Computed values

rev-vdW-DF2 predicts that the reaction Mo(N(CH3)2)4* → Mo(CH3NCH2)(N(CH3)2)3* + H* on Si-terminated tetragonal MoSi2(112) has a rigid-slab imaginary frequency at the first-order saddle point, given as a positive number of 765 cm⁻¹, a transition-state net Bader charge of the adsorbate of -1.06 e and a ΔE_ZPE‡ for the forward reaction of -0.15 eV.